Calculated properties

Within HSE06, a Si dangling bond (backed by two Si and one O) with added SH near the interface of Al2O3 on Si(001) (0.6 Å into the Si from interface 2, the lower (001) face of Si against Al2O3) (remark: one site in one model; the site was built around H, so may be tight; a lower structure may be missing; the passivant also bonds to other atoms; not checked against measurements) is found to have a binding energy of SH at the defect relative to a free SH radical (positive if bound), same charge 0 before and after of 3.44 eV, a SH dissociation energy to the free SH radical, Fermi level at the valence-band edge of silicon of 3.14 eV, a ΔEb (positive if bound) vs. free •SH, EF = (E_VBM + E_CBM)/2 of Si of 3.38 eV and a binding energy (positive if bound) relative to a free SH radical, Fermi level at the CBM of Si of 2.82 eV.